HSE06 with spin–orbit coupling gives electrons in Mg4CdTe5 [P3m1] a thermopower at 300 K for a doping level of 1e+18 cm⁻³ of -295 uV/K, a thermopower at 300 K for a doping level of 1e+19 cm⁻³ of -108 uV/K and a thermopower at 300 K for a doping level of 1e+20 cm⁻³ of -21 uV/K. r²SCAN+U+rVV10 gives monoclinic Cl7FrTi2 [P21/m] a Néel temperature TN of 2.2 K. r2SCAN meta-GGA predicts that trigonal F6HgIrTl [P-31c] has a principal component of the electric field gradient at the mercury site of 17.9 ×10²¹ V/m², an asymmetry parameter of the electric field gradient at Hg of 0.00, a magnitude of the Hg quadrupole coupling constant of 168 MHz and a highest pure quadrupole resonance frequency of mercury of 83.9 MHz. r2SCAN meta-GGA predicts that the 197Au Mössbauer spectrum of hexagonal AuHf4N2S [P-6m2] has an Au quadrupole splitting of -5.56 mm/s, a principal component of the electric field gradient at the gold site of -52.4 ×10²¹ V/m² and an asymmetry parameter of the electric field gradient at Au of 0.00. r²SCAN with spin–orbit coupling predicts that SrYCuTe2S [Cmcm] (remark: The undoped crystal's own electrons and holes change the coefficient by 10 μV/K or more up to 10¹⁸ per cm³ at 900 K, and the second set's often at heavier doping and lower temperature too. Those values hang on the gap, and on giving electrons and holes the same relaxation time. r2SCAN usually makes a gap too narrow. HSE06 gives these bands a gap of 1.04 eV) has a ni(300 K) of 1.2e+13 cm^-3. r2SCAN meta-GGA predicts that monoclinic Ag2Ca3Sr4 [C2/m] has a net magnetization of 0.0 Bohr magnetons per atom. r²SCAN with spin–orbit coupling gives tetragonal Mg3NP [P4/mbm] a thermoelectric power of the undoped crystal parallel to the a axis at 900 K of -156 uV/K. r²SCAN with HSE06 band edges gives a vanadium-on-bismuth antisite defect in pucherite (BiO4V) (in the growth limit that most favours this defect) (remark: further charges may be stable) a defect formation energy with EF halfway between the VBM and CBM of 1.21 eV.